Crystal, Symmetry, Case, Functional, Remark, Result
Pr₂YPt₂, "R-3, #148", H interstitial (Hᵢ), r2SCAN, 4f moments left out, E_bind (single H interstitial) 0.97 eV; relaxation volume of one H interstitial -1.9 Å³; difference in total cell magnetic moment (with minus without one interstitial H atom) 0.00 μB
Ba2YAgSi2, P-4m2, -, r²SCAN+rVV10, -, formation enthalpy -0.53 eV per atom
"OV⁰ in 3C-SiC with cap Ge+Ge+Ge at (+0.3, +0.3, +1.2)% strain", -, -, ΔSCF r²SCAN, -, E_ZPL 1.110 eV
Pm₂SnI₂, "R-3m, #166", -, HSE06, 4f levels left out, "calculated smallest direct band-gap energy Eg,dir 0.65 eV"
KLi5Nb6O12, P-3m1, -, r2SCAN, -, V/N 10.0 A^3/atom
KGeBr₃, "R3c, #161", -, r²SCAN+rVV10, -, total magnetic moment per atom 0.00 μB/atom
ScZrF₇, "P4₂nm, #102", -, r2SCAN, -, formation enthalpy -4.12 eV per atom
Al₂Ti₅N₃, "R-3m, #166", He interstitial (Heᵢ), r2SCAN, -, E_bind (single He interstitial) -3.36 eV; relaxation volume of one He interstitial 4.6 Å³; difference in total cell magnetic moment (with minus without one interstitial He atom) 0.00 μB
Na₂UAs₂, "P-3m1, #164", -, r2SCAN, -, V/N 25.3 A^3/atom
Pt/Pd(111) under −2% strain, -, -, RPBE, -, lowest exchange energy Eex with the second layer 0.00 eV; vertical distance of OH above the scaling line 0.25 eV
Na₂ZrS₃, "C2/m, #12", H interstitial (Hᵢ), "r²SCAN+rVV10, against HSE06's band edges", -, interstitial hydrogen donor depth EC − ED 0.69 eV; acceptor ionization energy ΔEA from the valence band edge 1.99 eV; depth ΔE of the deepest defect level from the closer of Ec and Ev 0.69 eV
Ba₄Pd₁₁Cd₂H₂, "R-3m, #166", (0001) surface, r2SCAN, -, workfunction 1.76 eV
BaTaN₂, "P4/nmm, #129", -, PBE, -, V/N 17.4 A^3/atom
ZrPd₃, "Pm-3m, #221", -, r2SCAN, -, total magnetic moment per atom 0.00 μB/atom
Ba2Pd2As, Immm, (110) surface, r2SCAN, -, surface energy σ 0.37 J/m2
LuMgHfN₃, "Imm2, #44", -, HSE06, -, "calculated smallest direct band-gap energy Eg,dir 2.09 eV"